First-principles data

crystal  space group  system  theory  remark  result
Cd4HgSeTe4  R3m  (0001) plane strained biaxially by +0.75%  DFT-r2SCAN  -  energy relative to the unstrained cell 0.874 meV/atom; mean in-plane stress, positive in tension 0.546 GPa
AlSb  -  -3% uniaxial deformation along [111]  DFT-PBEsol  -  energy relative to the unstrained cell 7.542 meV/atom; uniaxial stress, positive in tension -2.695 GPa
alpha-cristobalite GeO2  -  (100) plane strained biaxially by -1%  MACE-MPA-0 (machine-learned potential)  -  energy relative to the unstrained cell 0.481 meV/atom; mean in-plane stress, positive in tension -0.486 GPa
Zn3Mg2S4Te  R3m  (0001) plane strained biaxially by +0.75%  DFT-PBEsol  -  energy relative to the unstrained cell 0.883 meV/atom; mean in-plane stress, positive in tension 0.843 GPa
GeSi3  P3m1  +2.4% biaxial (0001) strain at constant perpendicular cell length  GFN1-xTB (tight binding)  -  energy relative to the unstrained cell 14.49 meV/atom; mean in-plane stress, positive in tension 3.977 GPa
Ba2SnPbO6  C2/m  -1% uniaxial strain along [100]  DFT-PBEsol  -  energy relative to the unstrained cell 0.828 meV/atom; uniaxial stress, positive in tension -1.794 GPa
inverse Heusler GaFeMn2  F-43m  (001) plane strained biaxially by -2%  DFT-HSE06  doubtful  energy relative to the unstrained cell 2.331 meV/atom; mean in-plane stress, positive in tension -0.520 GPa
Ca3SrTe2S2  Cmmm  (001) plane strained biaxially by +1.5%  PET-MAD-S 1.6 (machine-learned potential)  -  energy relative to the unstrained cell 3.803 meV/atom; mean in-plane stress, positive in tension 1.341 GPa